First-principles data

According to rev-vdW-DF2 with HSE06 band edges, Sn_Zr in ZrO2 (space group P42/nmc, No. 137) (with the pure elements as reservoirs) (remark: not checked against measurements) has a defect formation energy E^f for a mid-gap Fermi level of 5.89 eV and a thermodynamically stable charge state at E_F = E_VBM + E_g/2 of 0.00 e.
According to HSE, Pd_i in 4H-SiC (with the pure elements as reservoirs) (remark: a lower state may be missing; a hybrid suits this metal reservoir poorly; not checked against measurements) has a defect formation energy E^f for a mid-gap Fermi level of 7.28 eV, a thermodynamically stable charge state at E_F = E_VBM + E_g/2 of 0.00 e, a defect formation energy at the valence band maximum (q = +2) of 6.18 eV, a defect formation energy at the valence band maximum (q = +1) of 6.37 eV and a defect formation energy at the valence band maximum (q = 0) of 7.28 eV.